Crystal; Symmetry; Method; Formation energy per atom [eV atom⁻¹]
rhombohedral BaSr2Pd9; R-3m, no. 166; DFT-r2SCAN; -0.53
orthorhombic Ta4Mo3Fe; Pmmm, no. 47; DFT-r2SCAN; -0.14
monoclinic CuZn5Ga; C2/c, no. 15; DFT-r2SCAN; 0.03
orthorhombic Zr5Co2Au2; Cmce, no. 64; DFT-r2SCAN; -0.33
C15H12Cl2N2O3; Cc; r²SCAN+rVV10; -0.18
orthorhombic YAcCr2O8; F222, no. 22; r²SCAN+U; -2.75
tetragonal Rb2KNpF8; I-4m2, no. 119; r²SCAN+U; -3.35
trigonal NaBaCuF6; P312, no. 149; DFT-r2SCAN; -2.84
Rb2Pa(PO4)2; P-3; DFT-r2SCAN; -2.82
rhombohedral Ca3Al2(SeO3)6; R-3c, no. 167; DFT-r2SCAN; -1.90
orthorhombic Sr2Ga3Ge; Pmm2, no. 25; DFT-r2SCAN; -0.64
orthorhombic K3AgO2; Pnnm, no. 58; DFT-r2SCAN; -1.06